thiospinel CuIr2S4 / PBE / crystal density: 7.815 g/cm³ / mean nearest-neighbour distance: 2.347 Å / a-axis length: 9.931 Å / mean Ir-site bond distance (CN = 6): 2.382 Å; vs expt.: density 7.84 g/cm³ (cuproiridisite), a = 9.92 Å (cuproiridisite)